Calculated properties

At the r2SCAN+rVV10 level, Cu2 Pd1 Te6 in #162 shows a nearest neighbours (Cu–Te) of 2.69 Å and a nearest neighbours (Pd–Te) of 2.70 Å.